- I-4 ZnAl2Te4(100) on P-4m2 AlGaAs2(100) [zincblende (110)]: r2SCAN+rVV10 work of separation W_sep 0.29 J m-2, minimum interfacial distance 2.54 angstrom, interface dipole 0.01 eV
- As₂Se₃(010) grown on ZnWO₄(110): r2SCAN+rVV10 work of separation W_sep 0.27 J m-2, minimum interfacial distance 2.57 angstrom, interface dipole -0.40 eV
- MgWO₄(010) grown on InSe(0001) [P6₃/mmc]: r2SCAN+rVV10 work of separation W_sep 0.28 J m-2, minimum interfacial distance 3.17 angstrom, interface dipole -0.04 eV
- F-43m SiGe(110) on Pna21 CdP2(100): r2SCAN+rVV10 work of separation W_sep 1.30 J m-2, minimum interfacial distance 2.33 angstrom, interface dipole 1.09 eV